First-principles data

formula; case; theory; remark; mixing enthalpy ΔH_mix with respect to TiMoSe4 and TiMoTe4 in the same 2D structure [meV per atom]
MoTiTe3Se; freestanding sheet; revPBE; doubtful: it includes the strain energy of another functional's geometry; 18.00